Calculated properties

DFT-r2SCAN run on monoclinic Ta5WC6 (space group C2/m), (1 0 0) surface plane, 14.1 Å film finished: DOS within ~0.2 eV of EF = 0.282 states/eV per atom
DFT-HSE06 run on tetragonal Ti4WCo3 (space group P4/mmm), (1 1 0) surface plane, 4.3 Å film finished: DOS within ~0.2 eV of EF = 0.543 states/eV per atom